{"formula": "MoSi2-type Cr₂Al", "xc": "LDA (VWN)", "density of states within about 0.2 eV of the Fermi energy [states/eV per atom]": 0.887, "⟨vF⟩ [10⁵ m/s]": 2.611}
{"formula": "VAlO₃", "sg": "R-3", "case": "-4.5% biaxial strain in the (0001) plane, other dimensions held", "xc": "PBE", "net magnetic moment μ [μB/atom]": 0.20}
{"formula": "Li₂NCl", "sg": "P-6m2", "xc": "SCAN", "density of states within about 0.2 eV of the Fermi energy [states/eV per atom]": 0.152}
{"formula": "Li₆CSe", "sg": "R-3m", "xc": "SevenNet-l3i5 (machine-learned potential)", "isotropic shear modulus μ (Hill approximation) [GPa]": 16.54, "E_Hill [GPa]": 45.10, "elastic stiffness c11 [GPa]": 91.06, "elastic stiffness c12 [GPa]": 70.07, "elastic stiffness c13 [GPa]": 10.70, "elastic stiffness c33 [GPa]": 129.9}
{"formula": "V₃Si", "sg": "P6₃/mmc", "xc": "PET-OMat-S (machine-learned potential)", "ΔHf [eV per atom]": -0.29, "experiment": "V3Si (cubic, Pm-3n): formation enthalpy = -150.7 kJ/mol"}
{"formula": "Sn₃MgO₄", "case": "two-dimensional crystal, +0.75% biaxial strain in its plane", "xc": "TPSS", "calculated band gap [eV]": 2.76}
{"formula": "IrTe₂", "sg": "P-3m1", "xc": "optB88-vdW", "density of states within about 0.2 eV of the Fermi energy [states/eV per atom]": 0.693, "⟨vF⟩ [10⁵ m/s]": 4.732}
{"formula": "PtPdGeSi", "sg": "P21/m", "case": "+1% biaxial strain in the (001) plane", "xc": "PET-OMat-S (machine-learned potential)", "volume per atom [Å³ per atom]": 16.2}